First-principles data

In3PAs2 [P3m1] was studied in PET-OMAD-S (machine-learned potential), where its shear modulus (VRH average) equals 26.97 GPa, its Young's modulus (Voigt–Reuss–Hill average) equals 69.67 GPa, its elastic modulus C11 equals 98.20 GPa, its elastic modulus C12 equals 37.62 GPa, its elastic modulus C13 equals 31.07 GPa and its elastic modulus C33 equals 106.1 GPa. silver bifluoride [R-3m] was studied in SevenNet-l3i5 (machine-learned potential), where its shear modulus (VRH average) equals 4.65 GPa, its Young's modulus (Voigt–Reuss–Hill average) equals 13.45 GPa, its elastic modulus C11 equals 46.10 GPa, its elastic modulus C12 equals 36.92 GPa, its elastic modulus C13 equals 40.13 GPa and its elastic modulus C33 equals 58.40 GPa.